Simulation summary

LC-ωPBE-D3(BJ)/SMD//B3LYP-D4 gives the aqueous cleavage of the Si-Si bond of Si(OH)3-SiH2CH3 (a cluster model of carbon-doped silicon) by water (model with 3 extra explicit waters, reacting associatively in pure water) (remark: this method missed its lab check; the change with temperature is unreliable) a log10 of the reaction rate per bond in 1/s from the Eyring equation for pure water at 80 °C of -9.3 and a log10 of the reaction rate per bond in 1/s from the Eyring equation for pure water at 160 °C of -6.9. HSE06 on r²SCAN geometries predicts that an O atom (bonded to 2 In, 1 Ga and 1 Zn; 3.22 Å from the defect) at an O vacancy with one H 2.2 Å away (charge -1; as H on metal; the missing O was bonded to 3 In and 1 Ga; the metals nearest to the vacant site are Ga at 1.6 Å, In at 2.2 Å, In at 2.5 Å, In at 2.5 Å and Ga at 3.4 Å) in amorphous oxide with a metal composition of In:Ga:Zn = 2:1:2 (remark: such values missed their lab check; a learned potential made the glass; it may ionize in a larger cell; metals trap two of the electrons, and in HSE06 such forms are almost never as stable as charge +1) has an electric quadrupole coupling constant C_Q of the O-17 nucleus of 3.15 MHz. HISS gives N on O's site in HfO2 (Pca21) (on the O site with 4 Hf neighbours at a mean 2.18 Å, net spin 0 μB at charge +5 and 1 μB at charge +4, in a metastable form at charge +4) (remark: it has rearranged away from the named sites; one charge is never the lowest (negative U); an unsure charge correction; a lower structure may be missing; such values missed their lab check) an energy released on relaxing charge state +5 from the equilibrium geometry of charge state +4 to its own of 1.56 eV, a Huang–Rhys factor in charge state +5, starting from the geometry of charge state +4 of 73, an effective phonon energy ħΩ in charge state +5, along the +5/+4 configuration coordinate of 18 meV, an energy released on relaxing charge state +4 from the equilibrium geometry of charge state +5 to its own of 1.52 eV, a Huang–Rhys factor in charge state +4, starting from the geometry of charge state +5 of 68 and an effective phonon energy ħΩ in charge state +4, along the +5/+4 configuration coordinate of 19 meV. rev-vdW-DF2 gives the reaction Co(acac)2* → Co(acac)* + acac* on Al/Co-terminated CoAl(110) precovered with 5.0 CH3 per nm² (1.6 nm² cell, acac: acetylacetonate) (remark: this method missed its lab check on clean surfaces' barriers; the layer rearranges into a higher form than its reference, and a lower one may exist; the clean surface was searched harder than the layer; getting through the layer probably has a higher barrier; only an estimate, as no saddle converged; it binds differently on the clean surface) a coverage-induced shift of the transition-state energy from its clean-surface value, both relative to the gas phase of 1.22 eV. HISS gives near-interface oxygen vacancy in a-HfO2/a-SiO2 (5.5 Å from interface 1 on the amorphous SiO2 side) (remark: one site in one model; a metastable level in HSE06; the same calculation in HSE06 missed its lab check) a Fermi level above the amorphous HfO2 VBM at which charge states +2 and +1 have equal formation energy of 2.55 eV and a Fermi level above the amorphous HfO2 VBM at which charge states +1 and 0 have equal formation energy of 1.31 eV. DFT-r2SCAN gives the Sr_Hf–C_O center in ordered Hf0.5Zr0.5O2 (Pc, No. 7) (polar orthorhombic phase, Hf and Zr in alternate (001) planes, charge -2, on the O site with 2 Hf at 2.12 to 2.24 Å and 2 Zr at 2.15 to 2.26 Å, atom: Sr with 7 O at 2.32 to 2.89 Å and 1 C at 2.54 Å, part of the defect) a net Bader charge on Sr in the ground state of 1.57 e. rev-vdW-DF2//r²SCAN+rVV10 predicts that the ligand transfer F* + Al(NMe2)3 → NMe2* + AlF(NMe2)2, which hands NMe2 to the added Al atom (originally bonded to 5 F) on α-AlF3(01-12) with one extra AlF3 formula unit (surface unit cell of 1.92 nm²) (remark: not checked against measurements) has an energy of adsorption before the reaction step (negative if bound) of -2.47 eV and a reaction energy from the separated reactants to the separated products, in the surface's lowest form found of -0.79 eV. PBEsol ΔSCF on r²SCAN+rVV10 geometries gives a C atom (in C6H18N3Sn; bonded to 3 H and N; one of 6 alike) of the adsorbed product of the step O-H* + Sn(NMe2)4 → O-Sn(NMe2)3* + HNMe2 on OH/H-terminated Ge(100)-(2×1) (one of each per dimer, all OH on the same side of the dimer row) (at a coverage of 0.78/nm²) (remark: its lab check passed, but had no case like this; the product may have lower forms) a binding energy E_b of the carbon 1s level with respect to the vacuum level of the surface without adsorbates (calibrated to one measured line) of 290.24 eV. r²SCAN-D4/SMD//B3LYP-D4 predicts that the aqueous cleavage of the Si-C bond of SiH-CH2 at a corner of the cage Si4(CH2)6, whose other corners bear H (a cluster model of SiC) by water (model with 3 extra explicit waters, reacting associatively in pure water) (remark: this method missed its lab check) has a free energy of activation ΔG_act (25 °C, max. rise from reactants or any prior minimum) of 208.7 kJ mol⁻¹ and a log10 of the reaction rate per bond in 1/s from the Eyring equation for pure water at 25 °C of -23.8. DFT-r2SCAN predicts that the V_C–Al_Si center in 4H-silicon carbide (Si at the h site, C at the k site, total moment 0 μB for q = -1 and 1 μB for q = -2, metastable geometry for q = -1) (remark: the spin is unsure; this method missed its lab check) has a (−/2−) thermodynamic transition level above the valence band edge of 2.56 eV and a (−/2−) thermodynamic transition level below the conduction band edge of 0.05 eV. rev-vdW-DF2//r²SCAN+rVV10 predicts that initially bare α-quartz SiO2(0001), closed by siloxane bridges, after replacing 4.9 O per nm² by S (surface unit cell of 1.44 nm²) has a vacuum potential energy step change from the unmodified surface, relative to the deep-slab potential of -0.03 eV. PBE0-D3(BJ)/SMD//B3LYP-D4 with no outer waters gives the one-electron reduction of aqueous [WOF5]⁻, with uptake of one H⁺, to [WF5(OH)]⁻ (remark: the same calculation in ωB97M-V/SMD missed its lab check; the method's mean absolute error on like measurements is 0.38 V) a standard reduction potential vs. SHE of -0.54 V. PBEsol ΔSCF on r²SCAN+rVV10 geometries gives an O atom (bonded to C and Si, and to Ru of the surface; one of 2 alike) of intact adsorbed Si(nPr)(OMe)3 on clean Ru(0001) (at a coverage of 0.63/nm²) (remark: its lab check passed, but had no case like this) an O 1s core-level binding energy relative to E_F (calibrated against one experimental peak) of 532.91 eV. rev-vdW-DF2 predicts that the reaction Co(CO)3(NO)* → Co(CO)2(NO)* + CO* on Co/Si-terminated CoSi(100) precovered with 20.5 Co per nm² (1.17 nm² cell) (remark: this method missed its lab check on clean surfaces' barriers; an adsorbed state may be short-lived; it may split as it lands) has an activation barrier relative to the adsorbed reactant of 0.08 eV. DFT (LDA) predicts that magnesium- and antimony-doped TiO2 anatase (2 Mg and 4 Sb in place of titanium in 12 formula units) (most stable of the configurations tested, unstressed P-1 structure, axes as in ideal anatase with a ≤ b, single-domain constant-strain values at 0 K) (remark: the same calculation in r2SCAN+rVV10 missed its lab check) has a mean static relative permittivity of 20.3, a static relative permittivity along the a axis of 17.5, a total (electronic + ionic) dielectric constant along b of 28.2 and a static ε_r along c of 15.3. RPBE + dilute-defect thermodynamics predicts that an added Si atom in nickel monosilicide (Pnma, No. 62) (in a Ni site, the original Ni pushed off it) (remark: not checked against measurements) has a low-T effective defect formation energy, E_f^eff, for the on-stoichiometry crystal of 2.71 eV. PBE0-D3(BJ) on r²SCAN+rVV10 geometries predicts that the reaction Zr-O + CH3OH → Zr-OCH3 + H-O of one molecule with one Zr-O bond in amorphous ZrO2 (at one 2.02 Å bond picked for a low transition state, with the attacked Zr bonded to 6 O, and the leaving O to 3 Zr at angles of 130° and 132° to the bond) (remark: a learned potential made the glass) has a theoretical electronic gap of the cell at k = 0 before the gas molecule enters of 6.01 eV and a theoretical HOMO–LUMO gap of the reactant-complex cell at Γ of 5.99 eV. RPBE//rev-vdW-DF2 predicts that the surface reaction H2O2_ads → OOH_ads + H_ads on Mo(110) with 10.7 × 10¹⁴ cm⁻² of preadsorbed O (1.12 nm² surface supercell) (remark: the layer rearranges into a lower form than its reference; a bond is so stretched that an adsorbate may be little more than its pieces; a pose with a barely broken bond is lower; includes a transfer of charge that depends on the cell, and is probably overstated; an adsorbed state may be short-lived; the layer has a lower arrangement that the search missed; only an estimate, as no saddle converged) has an E_a of the reverse step, with the products adsorbed apart as the reference of 2.07 eV. LC-ωPBE-D3(BJ)/SMD//B3LYP-D4 predicts that the aqueous reaction of HF with Si(NHSiH3)(NH2)2–NH2 (a molecular model of silicon nitride) to cleave the Si–N linkage (extra explicit waters: 3, etchant: 1 M, mechanism: associative) (remark: this method missed its lab check; ωB97M-V's Si-N barriers are far below those from measured etch rates) has a free energy of activation ΔG_act (25 °C, max. rise from reactants or any prior minimum, even off-path) of 28.9 kJ mol⁻¹ and a base-10 logarithm of the per-bond Eyring rate in s⁻¹ at 25 °C and an etchant concentration of 1 mol L⁻¹ of 7.7. binary-encounter-Bethe (BEB) theory on Hartree-Fock orbitals with an ωB97M-V threshold predicts that gaseous SiHFClI (name: chlorofluoroiodosilane) (remark: this method missed its lab check) has a maximum total ionisation cross section by electron impact of 11.6 Å². HSE06 on r²SCAN+rVV10 geometries predicts that wurtzite-structure AlN containing 4.17 at.% lithium and 4.17 at.% tantalum relative to total cations (0 GPa, one Al44Li2Ta2N48 quasirandom supercell, spatially uniform +P to −P switching through P6_3/mmc) has a theoretical band-gap energy (at the transition state) of 2.99 eV. DFT-PBEsol gives α-In2Se3-type AlInSe3 QL, atomic order Se-Al-Se-In-Se (bottom first) (coherent polarization reversal at fixed lattice, polar form having its fourfold metal below) (remark: not checked against measurements) an energy barrier to reverse the polar form of 93.36 meV per 5-atom cell and a switching barrier, reversed → polar form of 77.12 meV per 5-atom cell. DFT-r2SCAN gives an O atom (bonded to 3 In; 3.01 Å from the defect) at an O vacancy holding one H (charge -1; as H on metal; the missing O was bonded to 1 In and 2 Ga; nearest metals In at 1.7 Å, Ga at 1.9 Å, Ga at 2.4 Å, In at 3.2 Å and Ga at 3.4 Å) in non-crystalline In-Ga oxide of metal composition In:Ga = 2:1 (remark: such values missed their lab check; a learned potential made the glass; it may ionize in a larger cell; metals trap two of the electrons, and in HSE06 such forms are almost never as stable as charge +1) an electric quadrupole coupling constant C_Q of the O-17 nucleus of 5.75 MHz and an asymmetry parameter η of the electric field gradient tensor of 0.31. ωB97M-V//ωB97X-D3(BJ) predicts that the gas-phase protolysis GeH4 + H2O2 → GeH3OOH + H2 (remark: this method missed its lab check on activation energies) has an enthalpy of activation at 298 K (singlet pathway, from separated reactants) of 176.2 kJ mol⁻¹.